Compound & Symmetry & System & Functional & Remark & Result \\
\hline
Al2 Cu1 & I4/mcm, #140 & freestanding (100) thin film (t = 1.1 nm), 11 atomic layers, Al termination on both faces, as-cut d$_{12}$ = 1.09 Å to the subsurface Al layer, ordered O overlayer on the top face, coverage 3.5 atoms nm⁻² & r2SCAN meta-GGA & partly reconstructed from the ideal cut & electronic density of states D(E$_{F}$) per atom of the conducting material 0.267 states/(eV atom) \\
Si2 Zr1 & Cmcm, #63 & freestanding (010) thin film (t = 1.73 nm), 11-atomic-layer slab, Si-terminated on both sides, unrelaxed spacing of 2.14 Å to the subsurface Zr layer & PBEsol on rescaled r2SCAN geometries & - & g(E$_{F}$), electronic density of states per atom at the Fermi level 0.489 states/(eV atom) \\
Mo & Im-3m, #229 & iodine atoms randomly occupying molybdenum lattice sites, concentration of 3.0 per 100 host sites & LDA on PBEsol geometries & - & g(E$_{F}$), electronic density of states per atom at the Fermi level 0.62 states/(eV atom) \\
Os1 Si1 & Pm-3m, #221 & atomic site-swapping disorder, long-range order parameter S = 0.75 (S = 1 fully ordered, S = 0 fully random), ferromagnetic starting moments & r2SCAN on PBEsol geometries & run without spin, though such a defect may be magnetic; the lattice partly rebuilt itself on relaxing; this functional tends to overestimate metals' moments; relaxed without spin & g(E$_{F}$), electronic density of states per atom at the Fermi level 0.23 states/(eV atom); per-atom energy increase over the pristine crystal 0.230 eV per atom \\
a-Ti$_{24}$W$_{36}$N$_{40}$ & - & generated by melt quenching & GGA-PBEsol & its elements have begun to separate, so it may depend on the cell's size; a learned potential made the glass & electronic DOS N(ε$_{F}$) per atom 0.45 states/(eV atom) \\
Pd2Al3 & P-3m1 & free-standing 0.44 nm diameter [0001] nanowire, 5 atoms per repeat, as Al3Pd2 & RPBE on rescaled r2SCAN geometries & - & g(E$_{F}$), electronic density of states per atom at the Fermi level 0.322 states/(eV atom) \\
Cu & Fm-3m, #225 & magnesium atoms randomly occupying copper lattice sites, concentration of 12.0 per 100 host sites & r2SCAN on PBEsol geometries & - & g(E$_{F}$), electronic density of states per atom at the Fermi level 0.27 states/(eV atom) \\
NbAs & I41md & free-standing 2.95 nm thick (001) film, 20 atomic layers, unlike faces with the top one Nb-terminated, with 8.3 F atoms/nm² adsorbed in an ordered layer on the top face & r2SCAN meta-GGA & - & electronic density of states D(E$_{F}$) per atom of the conducting material 0.241 states/(eV atom) \\
Ni1 Si1 & Pnma, #62 & tungsten atoms randomly occupying nickel lattice sites, Ni-site fraction 12%, overall site fraction 6.2/100 & r2SCAN on PBEsol geometries & a cell changed shape, which a film might not allow & g(E$_{F}$), electronic density of states per atom at the Fermi level 0.31 states/(eV atom) \\
TaN & Fm-3m & free-standing 0.42 nm diameter [111] nanowire, 10 atoms per repeat, as Ta5N5 & r2SCAN meta-GGA & - & Fermi-level density of states D(E$_{F}$) after broadening (E$_{F}$ lying in the energy gap) 0.000 states/(eV atom) \\
Si2 Ta1 & P6$_{2}$22, #180 & freestanding (10-10) thin film (t = 1.2 nm), 17 atomic planes thick, silicon outermost on each side, initially 0.66 Å from the silicon plane beneath & PBEsol on rescaled r2SCAN geometries & - & g(E$_{F}$), electronic density of states per atom at the Fermi level 0.521 states/(eV atom) \\
Mo3Al & Pm-3n & free-standing 0.56 nm diameter [100] nanowire, 8 atoms per repeat, as Al2Mo6 & r2SCAN meta-GGA & another spin state competes & g(E$_{F}$), electronic density of states per atom at the Fermi level 0.665 states/(eV atom) \\
Co2Si & Pnma & antisite disorder, long-range order parameter 0.51, where 1 is ordered and 0 random, begun with parallel moments & r2SCAN on PBEsol geometries & any ferromagnetism of this host is weak, and may not be real; a cell changed shape, which a film might not allow; this functional tends to overestimate metals' moments & g(E$_{F}$), electronic density of states per atom at the Fermi level 0.68 states/(eV atom); per-atom energy increase over the pristine crystal 0.185 eV per atom \\
W & Im-3m, #229 & iodine atoms randomly occupying tungsten lattice sites, concentration of 3.0 per 100 host sites & GGA-PBEsol & - & g(E$_{F}$), electronic density of states per atom at the Fermi level 0.46 states/(eV atom) \\
Ru2Al3 & I4/mmm & free-standing 1.21 nm diameter [110] nanowire, 37 atoms per repeat, as Al22Ru15 & PBEsol on rescaled r2SCAN geometries & functionals differ widely on its moments & g(E$_{F}$), electronic density of states per atom at the Fermi level 0.526 states/(eV atom) \\
Nb & Im-3m, #229 & freestanding (110) thin film (t = 1.17 nm), thickness: 5 atomic layers, adsorbate: F (ordered, top side only), coverage: 6.4 atoms/nm² & r2SCAN meta-GGA & - & electronic density of states D(E$_{F}$) per atom of the conducting material 1.30 states/(eV atom) \\
Hf1 N1 & Fm-3m, #225 & freestanding 0.43-nm-diameter nanowire oriented along the [111] direction, modeled as a periodic Hf$_{5}$N$_{5}$ cell of 10 atoms & PBEsol on rescaled r2SCAN geometries & - & Fermi-level density of states D(E$_{F}$) after broadening (E$_{F}$ lying in the energy gap) 0.0191 states/(eV atom) \\
HfSi2 & Cmcm & free-standing 0.58 nm diameter [001] nanowire, 6 atoms per repeat, as Hf2Si4 & RPBE on rescaled r2SCAN geometries & a lower magnetic state may have been missed & g(E$_{F}$), electronic density of states per atom at the Fermi level 0.800 states/(eV atom) \\
Si2 V1 & P6$_{2}$22, #180 & freestanding 0.95-nm-diameter nanowire oriented along the [0001] direction, modeled as a periodic V$_{12}$Si$_{24}$ cell of 36 atoms & r2SCAN meta-GGA & magnetic here, unlike the bulk, perhaps spuriously & g(E$_{F}$), electronic density of states per atom at the Fermi level 0.206 states/(eV atom) \\
Al2 Ti1 & Cmmm, #65 & titanium atoms randomly occupying aluminum lattice sites, 9% of Al sites or 6.2 defects per 100 total sites, initial magnetic moments parallel & LDA on PBEsol geometries & relaxed without spin & g(E$_{F}$), electronic density of states per atom at the Fermi level 0.67 states/(eV atom) \\
MoP & P-6m2 & free-standing 1.13 nm thick (11-20) film, 7 atomic layers, with 5.6 N atoms/nm² adsorbed in an ordered layer on the top face & r2SCAN meta-GGA & magnetic here, unlike the bulk, perhaps spuriously; functionals differ widely on its moments & electronic density of states D(E$_{F}$) per atom of the conducting material 0.517 states/(eV atom) \\
C1 Ta1 & Fm-3m, #225 & freestanding 1.04-nm-diameter nanowire oriented along the [110] direction, modeled as a periodic Ta$_{12}$C$_{12}$ cell of 24 atoms & PBEsol on rescaled r2SCAN geometries & - & g(E$_{F}$), electronic density of states per atom at the Fermi level 0.531 states/(eV atom) \\
Al1 Ti1 & P4/mmm, #123 & freestanding (111) thin film (t = 1.39 nm), 6 atomic layers thick, indices refer to the four-atom unit cell & RPBE on rescaled r2SCAN geometries & a lower magnetic state may have been missed & g(E$_{F}$), electronic density of states per atom at the Fermi level 0.767 states/(eV atom) \\
a-Mo$_{54}$Si$_{36}$N$_{10}$ & - & generated by melt quenching & GGA-PBEsol & a learned potential made the glass & electronic DOS N(ε$_{F}$) per atom 0.59 states/(eV atom) \\